Calculated properties

Compound; Symmetry; System; Theory; Remark; Result
Ba2Sb; I4/mmm; (110) surface, ending in half a plane of Ba over BaSb; r2SCAN+rVV10; -; half the trace of the surface stress tensor (tensile positive) 0.5 N/m
TiAl3; I4/mmm, No. 139; As at infinite dilution; DFT-r2SCAN; "it replaces Al; with a chemical potential of -0.34 eV for the replaced atom"; heat of solution with respect to the pure elemental solute -0.28 eV
C16H12N2O5Pb; C2/c, No. 15; (021) surface plane, terminated by H (out of PbOH2) over H (out of CH), CH (out of C2H4), C (out of C2O), half a layer of C, CH, H, CO (out of C2O), CH3 (out of C2H4), C, CH, C (out of CH), C2N, PbOH (out of PbOH2) and N; r2SCAN+rVV10; -; shift of the outer H atoms toward the vacuum, relative to the slab midplane -0.03 Å
K2AgSb; Cmcm, No. 63; carbon replacing antimony (C_Sb), in the growth regime where the defect forms most readily; r2SCAN+rVV10 with HSE06 band edges; -; defect formation energy E^f for a mid-gap Fermi level 4.16 eV
InAlO3; P63/mmc, No. 194; native aluminum interstitial (Al_i); DFT-HSE06; further charges may be stable; "triple donor level (3+/2+) above Ev 2.74 eV; triple donor level (3+/2+) below Ec 1.32 eV; double donor level (2+/1+) above Ev 2.98 eV; double donor level (2+/1+) below Ec 1.08 eV; donor level (1+/0) above Ev 4.01 eV; donor level (1+/0) below Ec 0.04 eV"
ordered AgIn0.5Ga0.5Te2; I-4, No. 82; (101) surface plane, terminated by Te over In, from the bulk band edges; r2SCAN+rVV10; -; ionization energy 5.2 eV
ZnTaO3F; P-1; Al on Zn's site, in the growth that favours it most; r2SCAN with HSE06 band edges; further charges may be stable; "formation energy at the VBM for charge state +1 -2.86 eV; formation energy at the VBM for charge state 0 1.97 eV"
Ga4GeSb2Te; I-42m; (101) surface, ending in half a plane of Te over Ga; r2SCAN+rVV10; -; shift of the outer Te atoms toward the vacuum, relative to the slab midplane -0.01 Å
rhombohedral perovskite LaAlO3; -; strontium–vacancy complex (Sr_La–Va_La); DFT-HSE06; -; "pairing energy (> 0 is attractive) for (Sr_La–Va_La)^3- from Sr_La^1- + Va_La^2- -0.20 eV; pairing energy (> 0 is attractive) for (Sr_La–Va_La)^4- from Sr_La^1- + Va_La^3- -0.37 eV"
Mg2NbN3; C2/c, No. 15; praseodymium replacing magnesium (Pr_Mg), in the growth regime where the defect forms most readily; r2SCAN with HSE06 band edges; further charges may be stable; formation energy at the VBM for charge state +1 0.15 eV
TlPt2Se3; P-3m1, No. 164; oxygen replacing selenium (O_Se), in the growth regime where the defect forms most readily; r2SCAN with HSE06 band edges; -; "formation energy at the VBM for charge state +2 1.43 eV; formation energy at the VBM for charge state +1 1.09 eV; formation energy at the VBM for charge state 0 0.83 eV; formation energy at the VBM for charge state -1 1.74 eV; formation energy at the VBM for charge state -2 2.68 eV"
BaCu(SeO3)2; C2/c, No. 15; (100) surface plane, terminated by O over Se; DFT-r2SCAN; -; theoretical Eg(surface) 1.67 eV